{"formula": "orthorhombic LaNi6Cu6", "sg": "Immm, no. 71", "xc": "r²SCAN", "first-neighbor distance r(Ni–Ni) [angstrom]": 2.36, "first-neighbor distance r(Cu–Cu) [angstrom]": 2.38, "Ni–Cu nearest-neighbor distance [angstrom]": 2.40, "La–Cu nearest-neighbor distance [angstrom]": 2.95}